DFT results

formula & space group & case & method & result \\
\hline
Ni$_{2}$Co$_{2}$PtSi$_{10}$ & R3m, rhombohedral & external pressure of 3 GPa & HSE06 & computed electronic band gap 0.00 eV \\
ZnPt$_{2}$Co & P4mm, tetragonal & - & PBEsol & electronic DOS in a window of about ±0.2 eV centered on the Fermi energy 0.725 states/eV per atom; Fermi-surface average of v$_{F}$ 3.955 10⁵ m/s; spin polarization near E$_{F}$ -46.68 %; max. atomic spin moment m$_{s}$ 1.607 μ_B \\
Ta$_{3}$C$_{2}$ & Cmcm, orthorhombic & - & SevenNet-l3i5 (machine-learned potential) & mean atomic volume 12.6 Å³/atom \\
MoW$_{2}$Se$_{6}$ & P-6m2, hexagonal & external pressure of 1 GPa & r2SCAN+D3(BJ) & hole conductivity effective mass (directional harmonic mean) 0.870 m0 \\
Co3Si2 & P4/mmm & - & PBEsol & electronic DOS in a window of about ±0.2 eV centered on the Fermi energy 0.759 states/eV per atom; spin polarization near E$_{F}$ -37.33 %; max. atomic spin moment m$_{s}$ 1.743 μ_B \\
ordered W$_{0.75}$Mo$_{0.25}$Se$_{1.5}$Te$_{0.5}$ & Pmm2, orthorhombic & +2.25% shear deformation between [010] and [001] & optB88-vdW & conduction-band effective mass 0.63 m0 \\
In$_{4}$AuLiLa$_{2}$ & Amm2, orthorhombic & - & PET-OMat-S (machine-learned potential) & formation enthalpy -0.52 eV/atom \\
Cd$_{6}$S$_{5}$Te & R3, rhombohedral & +0.5% uniaxial deformation along [1-100] & Stillinger-Weber (force field) & ΔE vs. the undeformed cell 0.189 meV atom⁻¹; σ$_{uniaxial}$ (tensile > 0) 0.469 GPa \\
PbZn3SSe3 & Pmm2 & +0.5% uniaxial strain along [010] & MN12-SX & computed smallest direct gap 2.124 eV \\
ZnLiCa$_{2}$Ba$_{2}$ & Amm2, orthorhombic & - & r²SCAN & mean atomic volume 41.1 Å³/atom \\
MoCoGe & P63/mmc & at 6 GPa & r²SCAN & ρ 9.801 g cm⁻³; avg. NN distance r$_{NN}$ 2.460 Å; minimum distance from Mo to any other atom 2.636 Å \\
Co$_{5}$Cr & Amm2, orthorhombic & - & MACE-MPA-0 (machine-learned potential) & incompressibility 209 GPa \\